DFT results

| crystal | space group | case | theory | result |
|---|---|---|---|---|
| TaRhO4 | I41md, tetragonal | - | DFT-r2SCAN | density 8.58 g/cm³; energy above competing phases 12 meV/atom; cohesive energy 6.28 eV/atom |
| RbAgIn2O4 | P-3m1 | elements: metals | DFT-r2SCAN | energy of the cheapest swap of two unlike atoms 1.40 eV |